DFT results

Q: What does rev-vdW-DF2 give for the transition state for F diffusion into Ir(111) (the most weakly bound atom of an adsorbed layer of 5.2 F atoms/nm² (3 per cell), with the others left on the surface, between its most stable site on the surface and that 2.15 to 4.3 Å deep) (remark: rough, as the saddle is mainly a motion of other atoms; the saddle leads to a state with a displaced host atom; the saddle leads to a state with another adatom moved)?
A: The vibrational frequency of F in the fixed host (lower of two modes across the path) is 384 cm⁻¹ and the vibrational frequency of F in the fixed host (higher of two modes across the path) is 407 cm⁻¹.

Q: What does rev-vdW-DF2 give for atomic F on the Si/Ti-terminated C54-TiSi2(131) surface (axes a < b < c, the most weakly bound atom of an adsorbed layer of 5.4 F atoms/nm² (4 per cell), with the others left on the surface, most stable site)?
A: The vibrational frequency of F in the fixed host (lowest of three modes) is 134 cm⁻¹, the vibrational frequency of F in the fixed host (middle of three modes) is 192 cm⁻¹ and the vibrational frequency of F in the fixed host (highest of three modes) is 459 cm⁻¹.

Q: What does rev-vdW-DF2 give for interstitial F in the Mo(111) subsurface (1.9 F atoms/nm², lowest-energy site within 2.15 Å below the surface)?
A: The vibrational frequency of F in the fixed host (lowest of three modes) is 156 cm⁻¹, the vibrational frequency of F in the fixed host (middle of three modes) is 271 cm⁻¹ and the vibrational frequency of F in the fixed host (highest of three modes) is 403 cm⁻¹.

Q: What does rev-vdW-DF2 give for the transition state for F diffusion into Nb(110) (1.6 × 10¹⁴ F atoms/cm², between the preferred subsurface site in the top 2.15 Å and the preferred site 2.15–4.3 Å deep)?
A: The vibrational frequency of F in the fixed host (lower of two modes across the path) is 205 cm⁻¹ and the vibrational frequency of F in the fixed host (higher of two modes across the path) is 576 cm⁻¹.